| crystal | symmetry | functional | remark | average altermagnetic splitting ⟨ΔE⟩ from HSE06 [eV] |
|---|---|---|---|---|
| FeCl2 | C2/m, monoclinic | a test of r²SCAN+U+rVV10's magnetic order (no splitting calculated) | - | 0.000 |
| MgMnS2 | Imm2 | a study of an altermagnet's splitting in HSE06 (with r²SCAN+rVV10's k-mesh correction) | from a coarse k-mesh | 0.141 |
| BaRu2O5Cl2 | C2 | a study of an altermagnet's splitting in HSE06 (with r²SCAN's k-mesh correction) | - | 0.064 |
| pyrite-type MnSe2 | Pa-3 | a test of r²SCAN+rVV10's magnetic order (no splitting calculated) | - | 0.000 |
| VTcBr6 | P42/m, tetragonal | a study of an altermagnet's splitting in HSE06 (with r²SCAN+U+rVV10's k-mesh correction) | from a coarse k-mesh | 0.196 |
| BaCu2(BO3)2 | I4/mcm, tetragonal | a test of r²SCAN's magnetic order (no splitting calculated) | - | 0.000 |
| double perovskite Sr2YbRuO6 | - | a test of r²SCAN's magnetic order (no splitting calculated) | - | 0.000 |
| CaCoOS | P63mc, hexagonal | a test of r²SCAN's magnetic order (no splitting calculated) | - | 0.000 |
| RbMnBr3 | P63/mmc, hexagonal | a test of r²SCAN's magnetic order (no splitting calculated) | - | 0.000 |
| NaLa6FeI12 | R-3, rhombohedral | a test of r²SCAN+rVV10's magnetic order (no splitting calculated) | - | 0.000 |
| FeS | P321, trigonal | a study of an altermagnet's splitting in HSE06 (with r²SCAN's k-mesh correction) | - | 0.068 |
| Na3RuO4 | C2/m | a test of r²SCAN's magnetic order (no splitting calculated) | - | 0.000 |
| RbFeF4 | C2/c, monoclinic | a study of an altermagnet's splitting in HSE06 (with r²SCAN+U's k-mesh correction) | - | 0.007 |
| FeCrCl4 | P21212 | a test of r²SCAN+U+rVV10's magnetic order (no splitting calculated) | - | 0.000 |
| KFeF3 | I4/mcm, tetragonal | a study of an altermagnet's splitting in HSE06 (with r²SCAN's k-mesh correction) | from a coarse k-mesh | 0.012 |
| FeTaO4 | P2/c, monoclinic | a test of r²SCAN+rVV10's magnetic order (no splitting calculated) | - | 0.000 |
| CuCrVO5 | C2/c, monoclinic | a study of an altermagnet's splitting in HSE06 (with r²SCAN's k-mesh correction) | from a coarse k-mesh | 0.073 |
| FeSc2CrN4 | C2, monoclinic | a study of an altermagnet's splitting in HSE06 (with r²SCAN+rVV10's k-mesh correction) | from a coarse k-mesh | 0.105 |
| Co(OH)F | Pmn21 | a study of an altermagnet's splitting in HSE06 (with r²SCAN+U+rVV10's k-mesh correction) | - | 0.028 |
| MnCN2 | Pnnm, orthorhombic | a study of an altermagnet's splitting in HSE06 (with r²SCAN's k-mesh correction) | - | 0.053 |
| K2NaCoF6 | Immm | a test of r²SCAN+U's magnetic order (no splitting calculated) | - | 0.000 |
| brownmillerite-type Ca2Co2O5 | Pnma, orthorhombic | a test of r²SCAN+U's magnetic order (no splitting calculated) | - | 0.000 |
| MnVO4 | Cc, monoclinic | a test of r²SCAN+U's magnetic order (no splitting calculated) | - | 0.000 |
| FeVO4-II | - | a test of r²SCAN+U's magnetic order (no splitting calculated) | - | 0.000 |
| MnTeO4 | I41md, tetragonal | a test of r²SCAN+U's magnetic order (no splitting calculated) | - | 0.000 |
| MgMn2Cl6 | Pnnm | a study of an altermagnet's splitting in HSE06 (with r²SCAN+U+rVV10's k-mesh correction) | - | 0.079 |
| NaCuFe2Se3S | P1, triclinic | a test of r²SCAN's magnetic order (no splitting calculated) | - | 0.000 |
| SrMgMn2Sn2 | P4/nmm, tetragonal | a study of an altermagnet's splitting in HSE06 (with r²SCAN's k-mesh correction) | from a coarse k-mesh | 0.077 |
| Bi2MnFeO6 | Pc, monoclinic | a test of r²SCAN+U's magnetic order (no splitting calculated) | - | 0.000 |
| Rb2CuCl4 | Cmce, orthorhombic | a test of r²SCAN's magnetic order (no splitting calculated) | - | 0.000 |
| LiV4OF7 | P4mm, tetragonal | a study of an altermagnet's splitting in HSE06 (with r²SCAN+U's k-mesh correction) | from a coarse k-mesh | 0.191 |
| KMnO2 | C2/m, monoclinic | a test of r²SCAN's magnetic order (no splitting calculated) | - | 0.000 |